amorphous Al0.5N0.5, Fe substitutional on Al / HSE06 (remark: this method failed its lab check in oxides; a learned potential made the glass; often metastable) / standard deviation over sites of the -1/-2 transition level above the valence band edge 0.38 eV
amorphous O0.5714Al0.2857Mg0.1429, interstitial Na / HSE06 (remark: this method failed its lab check; a learned potential made the glass; the carrier often lies away from the defect) / standard deviation over sites of the +1/0 transition level above the valence band edge 0.25 eV
amorphous O0.6667Ti0.3333, holes trapped by the film itself / HSE06 (remark: this method failed its lab check; a learned potential made the glass) / standard deviation over sites of the +2/+1 transition level above the valence band edge 0.16 eV / standard deviation over sites of the +1/0 transition level above the valence band edge 0.08 eV / standard deviation over sites of the +2/0 transition level above the valence band edge 0.09 eV
amorphous O0.625Al0.25Hf0.125, Se substitutional on O / HSE06 (remark: this method failed its lab check; a learned potential made the glass) / standard deviation over sites of the +2/+1 transition level above the valence band edge 0.46 eV / standard deviation over sites of the +1/0 transition level above the valence band edge 0.58 eV / standard deviation over sites of the +2/0 transition level above the valence band edge 0.48 eV
amorphous O0.4545Si0.3636N0.1818, Te substitutional on Si / HSE06 (remark: this method failed its lab check in oxides; a learned potential made the glass; HSE06 spreads holes too much in silica) / standard deviation over sites of the 0/-1 transition level above the valence band edge 0.49 eV
amorphous Al2O3, Fe on Al's site / HSE06 (remark: this method failed its lab check; a learned potential made the glass) / standard deviation over sites of the +1/0 transition level above the valence band edge 0.24 eV / standard deviation over sites of the 0/-1 transition level above the valence band edge 0.33 eV
amorphous O0.6Y0.4, H substitutional on O / HSE06 (remark: this method failed its lab check; a learned potential made the glass) / standard deviation over sites of the +1/0 transition level above the valence band edge 0.28 eV / standard deviation over sites of the 0/-1 transition level above the valence band edge 0.37 eV
amorphous O0.5714In0.1429Ga0.1429Zn0.1429, Sb substitutional on In / HSE06 (remark: this method failed its lab check; a learned potential made the glass; often metastable) / standard deviation over sites of the +2/+1 transition level above the valence band edge 0.38 eV
amorphous O0.6667Si0.3333, In substitutional on Si / HSE06 (remark: this method failed its lab check; a learned potential made the glass; HSE06 spreads holes too much in silica) / standard deviation over sites of the 0/-1 transition level above the valence band edge 0.12 eV
amorphous O0.6Ga0.4, S substitutional on O / HSE06 (remark: this method failed its lab check; a learned potential made the glass) / standard deviation over sites of the +2/+1 transition level above the valence band edge 0.68 eV / standard deviation over sites of the +1/0 transition level above the valence band edge 0.53 eV / standard deviation over sites of the +2/0 transition level above the valence band edge 0.59 eV
amorphous Ta2O5, interstitial H / HSE06 (remark: this method failed its lab check; a learned potential made the glass) / standard deviation over sites of the +1/-1 transition level above the valence band edge 0.23 eV
amorphous Si0.4N0.4O0.2, Ge substitutional on Si / HSE06 (remark: this method failed its lab check in oxides; a learned potential made the glass) / standard deviation over sites of the 0/-1 transition level above the valence band edge 0.65 eV / standard deviation over sites of the -1/-2 transition level above the valence band edge 0.58 eV / standard deviation over sites of the 0/-2 transition level above the valence band edge 0.34 eV
amorphous HfSiO4, interstitial H / HSE06 (remark: this method failed its lab check; a learned potential made the glass) / standard deviation over sites of the +1/-1 transition level above the valence band edge 0.17 eV
amorphous O0.6667Te0.3333, O vacancy / HSE06 (remark: this method failed its lab check; a learned potential made the glass) / standard deviation over sites of the +2/-2 transition level above the valence band edge 0.15 eV
amorphous GeO2, interstitial Na / HSE06 (remark: this method failed its lab check; a learned potential made the glass; only 2 of 6 sites gave a value) / standard deviation over sites of the +1/0 transition level above the valence band edge 0.28 eV
amorphous N-Si (42.9 at.% Si, balance N), In substitutional on Si / HSE06 (remark: this method failed its lab check in oxides; a learned potential made the glass; the carrier often lies away from the defect) / standard deviation over sites of the 0/-1 transition level above the valence band edge 0.34 eV / standard deviation over sites of the -1/-2 transition level above the valence band edge 0.24 eV / standard deviation over sites of the -2/-3 transition level above the valence band edge 0.43 eV / standard deviation over sites of the -1/-3 transition level above the valence band edge 0.21 eV